HSE06+SOC run on Ba2Zn2Sb2O (space group No. 194) finished: equilibrium electron-hole pair density of the undoped crystal at 600 K = 6.5e+15 per cm³, equilibrium electron-hole pair density of the undoped crystal at 900 K = 2.1e+17 per cm³
HSE06+SOC run on BaAl2Si2 (space group No. 62) finished: equilibrium electron-hole pair density of the undoped crystal at 300 K = 5.5e+19 per cm³, equilibrium electron-hole pair density of the undoped crystal at 600 K = 8.1e+19 per cm³, equilibrium electron-hole pair density of the undoped crystal at 900 K = 1.2e+20 per cm³
r2SCAN+SOC run on Ta2Co2AlSb (space group I-42d) (remark: The undoped crystal's own electrons and holes change the coefficient by 10 μV/K or more up to 10¹⁹ per cm³ at 900 K, and the second set's often at heavier doping and lower temperature too. Those values hang on the gap, and on giving electrons and holes the same relaxation time. HSE06 gives these bands a gap of 1.31 eV) finished: equilibrium electron-hole pair density of the undoped crystal at 600 K = 7.8e+15 per cm³, equilibrium electron-hole pair density of the undoped crystal at 900 K = 6.4e+17 per cm³
HSE06+SOC run on AgAl3As2Te2 (space group No. 115) finished: equilibrium electron-hole pair density of the undoped crystal at 900 K = 1.4e+16 per cm³